With GGA-PBE, we obtain for the (100) surface of anti-ThCr2Si2-type BiLa₂O₂ (6.1 Å slab) a surface energy of 0.72 J/m².
With r²SCAN, we obtain for the (110) surface of chalcopyrite SnZnAs₂ (I-42d, #122) (8.3 Å slab) a surface energy of 0.66 J/m².
With GGA-PBE, we obtain for the (001) surface of tetragonal LuNaO₂ (I4₁/amd, #141) (10.1 Å slab) a surface energy of 0.82 J/m².
Calculations on the (110) surface of tetragonal CuMnAl₂ (P4/mmm, #123) (4.0 Å slab) with r²SCAN (remark: doubtful: it includes the strain energy of another functional's geometry) yield a surface energy of 1.45 J/m².
Calculations on the (11-20) surface of rhombohedral BiAlO3 (R3c) (10.8 Å film) with GGA-PBEsol (remark: doubtful: it includes the strain energy of another functional's geometry) yield a surface energy of 1.57 J/m².
With GGA-PBEsol, we obtain for the (100) surface of orthorhombic AuCoTi₂Ge₂ (Pmn2₁, #31) (3.8 Å slab) a surface energy of 1.64 J/m².
Calculations on the (001) surface of monoclinic GaInO₃ (11.8 Å slab) with GGA-PBE (remark: doubtful: it includes the strain energy of another functional's geometry) yield a surface energy of 1.26 J/m².
Calculations on the (001) surface of ScAlN2 (I41/amd) (8.3 Å film) with GGA-PBE (remark: doubtful: it includes the strain energy of another functional's geometry) yield a surface energy of 1.40 J/m².
With r2SCAN+SOC, we obtain for the (10-10) surface of hexagonal SnPt₂Li (P6₃/mmc, #194) (11.7 Å slab) (remark: doubtful: it includes the strain energy of another functional's geometry) a surface energy of 1.28 J/m².
With r²SCAN, we obtain for the (100) surface of monoclinic Cu₆Pt (C2/m, #12) (12.9 Å slab) (remark: doubtful: it includes the strain energy of another functional's geometry) a surface energy of 1.61 J/m².
Calculations on the (001) surface of tetragonal AlZr₂N₃ (I4/mmm, #139) (20.0 Å slab) with GGA-PBEsol yield a surface energy of 1.80 J/m².
With PET-MAD-S 1.6 (machine-learned potential), we obtain for the (11-20) surface of trigonal B₂NP (P3m1, #156) (8.6 Å slab) a surface energy of 0.01 J/m².
With GGA-PBE, we obtain for the (001) surface of MgCuAl2 (Cmcm) (3.5 Å film) (remark: doubtful: it includes the strain energy of another functional's geometry) a surface energy of 1.45 J/m².
Calculations on the (010) surface of FeB-type LaSi (8.0 Å slab) with GGA-PBE yield a surface energy of 0.86 J/m².
Calculations on the (001) surface of monoclinic PdP₂ (C2/c, #15) (9.9 Å slab) with GGA-PBEsol yield a surface energy of 1.65 J/m².
With DFT-LDA, we obtain for the (110) surface of cubic ScN (4.7 Å slab) (remark: doubtful: it includes the strain energy of another functional's geometry) a surface energy of 3.44 J/m².